Simulation summary

When Ti₂₄Ta₂O₅₃ in C2 is calculated with r2SCAN+U, the E_f is -3.3 eV per atom.